At the PBEsol level, a 2D sheet of TiSnSe4 (biaxial in-plane strain ε = +3.2%) (remark: doubtful) shows a density of states within about 0.2 eV of the Fermi level of 0.236 states/eV per atom.
At the PBEsol+D3(BJ) level, Pb5C4Ge (Imm2) shows a density of states within about 0.2 eV of the Fermi level of 0.108 states/eV per atom.
According to r2SCAN, LiNb2O5 (Cmmm) (+1.5% [010] uniaxial strain) has a density of states within about 0.2 eV of the Fermi level of 0.218 states/eV per atom, an energy relative to the unstrained cell of 2.274 meV/atom and a uniaxial stress, positive in tension of 3.776 GPa.
At the AM05 level, BiTaS2Se2 (P3m1) shows a density of states within about 0.2 eV of the Fermi level of 0.700 states/eV per atom.
According to optB88-vdW, Ni3Cu3Sn2 (Pmm2) has a density of states within about 0.2 eV of the Fermi level of 0.555 states/eV per atom.
At the PBE level, VCrH (Cm) ((001)-plane biaxial strain: +3%) shows a density of states within about 0.2 eV of the Fermi level of 0.627 states/eV per atom, a mean Fermi velocity of 2.927 10⁵ m/s, an energy relative to the unstrained cell of 14.36 meV/atom and a mean in-plane stress, positive in tension of 8.463 GPa.
At the PBE level, Heusler Ni2MnSn (Fm-3m) shows a density of states within about 0.2 eV of the Fermi level of 0.653 states/eV per atom, a mean Fermi velocity of 4.518 10⁵ m/s, a spin polarisation near the Fermi level of -26.68 % and a largest spin moment on one atom of 3.586 μB.
At the PBEsol level, W3Ru (P2/m) shows a density of states within about 0.2 eV of the Fermi level of 0.850 states/eV per atom and a mean Fermi velocity of 4.549 10⁵ m/s.
At the LDA level, ZrMoN2 (P-3m1) ((11-20)-plane biaxial strain: +2%) shows a density of states within about 0.2 eV of the Fermi level of 0.303 states/eV per atom, an energy relative to the unstrained cell of 17.05 meV/atom and a mean in-plane stress, positive in tension of 12.75 GPa.
According to RPBE, epsilon-Cu3Sn (Pmmn) ((001)-plane biaxial strain: +1.5%) has a density of states within about 0.2 eV of the Fermi level of 0.246 states/eV per atom.
According to PBEsol, Cd5S4Te (I4/m) (remark: doubtful) has a density of states within about 0.2 eV of the Fermi level of 0.130 states/eV per atom.
According to PBEsol, RuZrTiN3 (P3m1) (at the lattice parameters of HfZrTiN3) has a density of states within about 0.2 eV of the Fermi level of 0.488 states/eV per atom.
According to LAK, HfTa2C2Si (P-3m1) (under 2.5 GPa pressure) has a density of states within about 0.2 eV of the Fermi level of 0.536 states/eV per atom.
According to LAK, RuCoNi2 (C2/m) has a density of states within about 0.2 eV of the Fermi level of 1.369 states/eV per atom and a mean Fermi velocity of 2.552 10⁵ m/s.
At the revTPSS level, Au2Cu2InSb (I4mm) shows a density of states within about 0.2 eV of the Fermi level of 0.306 states/eV per atom.
At the PBEsol+D3(BJ) level, Lu2PBi (R-3m) shows a density of states within about 0.2 eV of the Fermi level of 0.328 states/eV per atom and a mean Fermi velocity of 5.571 10⁵ m/s.
At the PBE level, TaNb3N4 (P-6m2) (+1.6% uniaxial strain along [11-20], other dimensions held) shows a density of states within about 0.2 eV of the Fermi level of 0.204 states/eV per atom, an energy relative to the unstrained cell of 4.751 meV/atom and a uniaxial stress, positive in tension of 8.973 GPa.
At the LDA+SOC level, NbWS4 (P-6m2) ((0001)-plane biaxial strain: +1%) shows a density of states within about 0.2 eV of the Fermi level of 0.436 states/eV per atom.
At the AM05 level, rock-salt lanthanum monoxide (Fm-3m) shows a density of states within about 0.2 eV of the Fermi level of 0.489 states/eV per atom, a mean Fermi velocity of 7.161 10⁵ m/s, a shear modulus (Hill average) of 69.70 GPa, a Young's modulus (Hill average) of 178.8 GPa, an elastic constant C11 of 274.2 GPa and an elastic constant C12 of 68.49 GPa.
At the LDA level, CuZnO2 (P21/m) shows a density of states within about 0.2 eV of the Fermi level of 0.229 states/eV per atom.
According to PW91, ordered PdGe0.5Si0.5 (Pmn21) has a density of states within about 0.2 eV of the Fermi level of 0.262 states/eV per atom.
According to PBE, Ta6O (C2/m) (-1% biaxial strain in the (001) plane) has a density of states within about 0.2 eV of the Fermi level of 0.525 states/eV per atom.
According to PBE, Ta2TiVC4 (P2/m) ((001)-plane biaxial strain: +2%) has a density of states within about 0.2 eV of the Fermi level of 0.428 states/eV per atom, an energy relative to the unstrained cell of 15.51 meV/atom and a mean in-plane stress, positive in tension of 11.52 GPa.
At the PBE level, NiPt3Si4 (Pm) ((001)-plane biaxial strain: +2.4%) shows a density of states within about 0.2 eV of the Fermi level of 0.259 states/eV per atom, an energy relative to the unstrained cell of 12.42 meV/atom and a mean in-plane stress, positive in tension of 5.590 GPa.